## α-cristobalite SiO2(101) with 4.9 single silanols per nm², band of the O-H stretch of OH bonded to Hf (the 2nd highest in wavenumber of 3 such; one mode per cell) at the reacting site before the step Hf-O-H* + SiMe3(NMe2) → Hf-O-SiMe3* + HNMe2 (earlier: HfCl4 binds at O-H and loses Cl as HCl, then H2O replaces the grafted group's Cl with OH, releasing HCl (three times)), 1.6 nm² cell
PBEsol results
remark: not checked against measurements; rough, from few k-points
total in-plane IR intensity per cell (both components added): 140 km/mol

## clean (0001) surface of ruthenium, band of the up-and-down vibration of H bonded to three Ru (mixed with the in-plane vibration of H bonded to three Ru; one mode per cell) at the reacting site after the step BH3 → BH2* + H*, A_cell = 1.0 nm²
PBEsol results
remark: not checked against measurements; the product may have lower forms
infrared band strength per cell for out-of-plane polarisation: 0.0 km/mol

## GaN(10-10) slab with a single H adsorbed on every top-layer N and a single NH2 on every top-layer Ga, band of the scissor of NH2 bonded to Ga (2 modes per cell) at the reacting site before the step N-H* + SiMe3(NMe2) → N-SiMe3* + HNMe2, A_cell = 1.0 nm²
rev-vdW-DF2 results
remark: not checked against measurements
infrared band strength per cell for out-of-plane polarisation: 17 km/mol

## otherwise chlorine-saturated 2×1 silicon (001) surface, band of the symmetric Si-Cl stretch of Cl bonded to Si (mixed with the Si-Si stretch of SiH bonded to two Cl and Si; one mode per cell) at the reacting site after the step SiHCl3(g) → SiHCl2* + Cl* (at the two atoms of one dimer (bare Si and bare Si)), A_cell = 2.4 nm²
rev-vdW-DF2 results
remark: not checked against measurements; the product may have lower forms
infrared band strength per cell for out-of-plane polarisation: 29 km/mol

## a-Si3N4 surface (4.3 NH2 nm⁻², 4.3 NH nm⁻²), band of the antisymmetric Si-N stretch of N bonded to Hf and three Si (the lower in wavenumber of 2 such; one mode per cell) at the reacting site after the step N-H* + HfCl4 → N-HfCl3* + HCl, A_cell = 1.2 nm²
r2SCAN+rVV10 results
remark: not checked against measurements; one small patch, and a learned potential made the glass; the product may have lower forms
infrared band strength per cell for out-of-plane polarisation: 8.4 km/mol

## bare (110) surface of GaAs, band of the Ga-O stretch of O bonded to Ga and Mo (mixed with the skeletal bend at Mo bonded to As, Cl and two O; skeletal bend at Ga bonded to three As and O; one mode per cell) at the reacting site after the step MoO2Cl2 → MoO2Cl* + Cl*, A_cell = 1.4 nm²
PBEsol results
remark: not checked against measurements; the product may have lower forms
infrared band strength per cell for out-of-plane polarisation: 0.2 km/mol

## hydroxylated monoclinic HfO2(-111) slab carrying 2.3 bridging and 2.3 terminal OH groups per square nanometer, band of the bend of OH bonded to two Hf (the 2nd highest in wavenumber of 4 such; 2 modes per cell) at the reacting site after the step (O)2HfCl2* + H2O → (O)2HfCl(OH)* + HCl (earlier: HfCl4 binds at O-H and loses Cl as HCl, then the grafted group loses Cl as HCl to another O-H), A_cell = 1.3 nm²
PBEsol results
remark: not checked against measurements; the product may have lower forms
infrared band strength per cell for out-of-plane polarisation: 40 km/mol

## hydroxylated (0001) surface of α-Al2O3 at a bridging OH coverage of 15.3 nm⁻², band of the Si-O stretch of O bonded to two Al and Si (mixed with the bend of OH bonded to two Al; skeletal bend at Si bonded to three C and O; one mode per cell) at the reacting site before the step O-SiMe3* + AlMe3 → O-AlMe2* + SiMe4 (earlier: SiMe3(NMe2) binds at O-H and loses NMe2 as HNMe2), A_cell = 1.4 nm²
r2SCAN+rVV10 results
remark: not checked against measurements
infrared band strength per cell for out-of-plane polarisation: 110 km/mol